Formula  Space group  Case  Method  Result
NbNiSn  F-43m  neutral Nb vacancy, 24-atom cell  MS1  density of states within about 0.4 eV of the Fermi energy 0.644 states/eV per atom
InNiGe  F-43m  -  r²SCAN+rVV10  density of states within about 0.4 eV of the Fermi energy 0.363 states/eV per atom
Ti8In2C3N3  P-3m1  -  DFT-HSE06  density of states within about 0.4 eV of the Fermi energy 0.258 states/eV per atom; VRH shear modulus G 145.4 GPa; Young's modulus (Voigt–Reuss–Hill average) 350.0 GPa; C11 419.8 GPa; C12 102.0 GPa; C13 94.91 GPa
K₂ZrTaO₆  Fm-3m  -  r²SCAN+SOC  density of states within about 0.4 eV of the Fermi energy 0.478 states/eV per atom
HfMoPt₄Si₆  Pm  neutral Pt vacancy (site 1 of 4), calculated in a cell of 24 atoms  DFT-PBEsol  density of states within about 0.4 eV of the Fermi energy 0.302 states/eV per atom
Cu₆NbWTe₈  P-4m2  neutral Nb-on-Te antisite (next to 3 Cu and 1 Nb), calculated in a cell of 32 atoms  SG4  density of states within about 0.4 eV of the Fermi energy 0.447 states/eV per atom
Ba3Al2GeSi  C2/c  -  DFT-r2SCAN  density of states within about 0.4 eV of the Fermi energy 0.416 states/eV per atom
Pt2Si3  P63/mmc  Re substituting for Pt, 6.25% Re  DFT-r2SCAN  density of states within about 0.4 eV of the Fermi energy 0.258 states/eV per atom
Mg₃LaRh₈  Cm  neutral Mg-on-Rh antisite (site 4 of 4), calculated in a cell of 36 atoms  SG4  density of states within about 0.4 eV of the Fermi energy 0.873 states/eV per atom
Sn₂AsTe  P-3m1  Cl on the Te site (site 2 of 2), 1 of 9 replaced  DFT-HSE06  density of states within about 0.4 eV of the Fermi energy 0.353 states/eV per atom
NbWIr3Co3  Amm2  Ni substituting for Co (site 2 of 2), 1 in 12  r²SCAN+rVV10  density of states within about 0.4 eV of the Fermi energy 0.505 states/eV per atom; degree of spin polarisation around E_F -14.55 %; net magnetic moment of the simulation cell (spin only) 10.9 μB; largest single-site spin moment (m_max) 1.395 μB
D0c Pt₃Al  -  Au on the Al site, 1 of 8 replaced  DFT-PBEsol  density of states within about 0.4 eV of the Fermi energy 0.664 states/eV per atom
Hf₃Zr₃IrSb₂  P31m  Mn on the Zr site, 1 of 9 replaced  r²SCAN+rVV10  density of states within about 0.4 eV of the Fermi energy 0.693 states/eV per atom; degree of spin polarisation around E_F 5.41 %; net magnetic moment of the simulation cell (spin only) 3.453 μB; largest single-site spin moment (m_max) 4.244 μB
Ti₂Te₃  R-3  neutral Te-on-Ti antisite (7-fold site), calculated in a cell of 30 atoms  MS0  density of states within about 0.4 eV of the Fermi energy 0.702 states/eV per atom
IrNi  R-3m  Cu on the Ni site, 1 of 16 replaced  r²SCAN+rVV10  density of states within about 0.4 eV of the Fermi energy 1.303 states/eV per atom
FeCo2  R3m  -  DFT-r2SCAN  density of states within about 0.4 eV of the Fermi energy 0.780 states/eV per atom; degree of spin polarisation around E_F -67.48 %; largest single-site spin moment (m_max) 3.134 μB